With r2SCAN+rVV10, we obtain for Zn₂KCsCl₆ [#15] a valence-band separation E_v1 − E_v2 of 0.00 eV.
Calculations on Al₂Pd₃Sc₃ [#193] with DFT-r2SCAN yield a mean net atomic charge of Sc from Bader analysis of 1.41 e, a mean net atomic charge of Pd from Bader analysis of -2.17 e and a mean net atomic charge of Al from Bader analysis of 1.13 e.
Calculations on ThInNaCl₆ [#163] with r2SCAN+rVV10 yield an electron DOS mass m_de of 24 m_e, a CB effective density of states at 300 K of 3e+21 cm^-3, an energy separation between the two lowest conduction bands of 0.00 eV, a hole effective mass of 1.1 m_e, a m_dh* of 1.1 m_e and a VB effective density of states at 300 K of 2.9e+19 cm^-3.
With DFT-r2SCAN, we obtain for Cu₅Pt₆Fe [#71] an EFG V_zz (Fe) of -2.25 ×10²¹ V/m² and a η of the EFG at Fe of 0.15.
Calculations on NaNH₃I [#11] with r2SCAN+rVV10 shifted to the HSE06 gap yield a direct-transition absorption onset at α = 1 × 10⁴ cm⁻¹ of 4.71 eV, a calculated energy difference ΔE (absorption onset minus band gap) of 0.09 eV, a direct-transition absorption onset at α = 10 × 10⁴ cm⁻¹ of 5.65 eV, a linear absorption coefficient (direct transitions, 589 nm) of 0.00 per μm and a photovoltaic efficiency limit of a 0.5 μm film from direct optical transitions of 0.0 %.
With DFT-r2SCAN, we obtain for Co₁₃Fe₂ [#2] a ΔE_f of 0.00 eV per atom.
Calculations on Ba6Pt2IBr3 [C2/m] with r2SCAN+rVV10 yield a shortest Ba–Pt distance of 2.98 angstrom, a shortest Ba–Br distance of 3.30 angstrom and a shortest Ba–I distance of 3.46 angstrom.
Calculations on La2Pt3Ga6 [P-62m] with DFT-r2SCAN yield an imaginary dielectric function ε_2 (interband only) at 0.5 eV of 98, an imaginary dielectric function ε_2 (interband only) at 0.75 eV of 78, an imaginary dielectric function ε_2 (interband only) at 1 eV of 46, an imaginary dielectric function ε_2 (interband only) at 1.25 eV of 25, an imaginary dielectric function ε_2 (interband only) at 1.5 eV of 25 and an imaginary dielectric function ε_2 (interband only) at 2 eV of 11.